Calculated properties

Formula & Space group & Case & Method & Surface energy [J/m2] \\
\hline
SnS(110) surface & I4/m & 11.8 Å slab & DFT (PBEsol) & 0.14 \\